formula & space group & theory & result \\
\hline
Ti$_{2}$Nb$_{3}$Cu$_{2}$ & C2/m, no. 12 & DFT (r2SCAN) & states at the Fermi level per eV per atom of its element (Ti 3d) 1.22; states at the Fermi level per eV per atom of its element (Nb 4d) 0.89; states at the Fermi level per eV per atom of its element (Cu 3d) 0.15 \\
Ca$_{3}$GaN$_{3}$ & P2$_{1}$/c, no. 14 & DFT (r2SCAN) & electron effective mass 0.32 m_e \\
Ta$_{3}$Ga$_{2}$ & P4/mbm, no. 127 & DFT (r2SCAN) & plasma frequency 3.90 eV; rms Fermi velocity 5.74 ×10⁵ m/s; resistivity times mean free path 19.2 ×10⁻¹⁶ Ω m²; lowest plasma frequency 3.24 eV; highest plasma frequency 4.96 eV; resistivity times mean free path along best axis 11.8 ×10⁻¹⁶ Ω m² \\
C$_{2}$H$_{10}$MgN$_{8}$O$_{4}$ & P2$_{1}$/c, no. 14 & r²SCAN+rVV10 & energy above hull 183 meV/atom; cohesive energy 4.19 eV/atom; density 1.77 g/cm³ \\